Calculated properties

- C₉H₉BrO₃ (P2₁): r2SCAN+rVV10 electrons per atom (filled shells, Br 4p) 5.0, band centre from the valence band top (filled shells, Br 4p) -2.34 eV